DFT results

| Formula | Case | Method | Remark | Formation energy ΔEf with respect to 0.75 TiO2 + 0.25 SnO2, both in the rutile structure [meV per formula unit] |
|---|---|---|---|---|
| coherent rutile TiO2/SnO2 multilayer with periodic (101) stacking | 3 and 1 cation planes in turn, stress-free | LDA | not checked against measurements; the rutile cell can't hold a distortion that may lower it | 64.3 |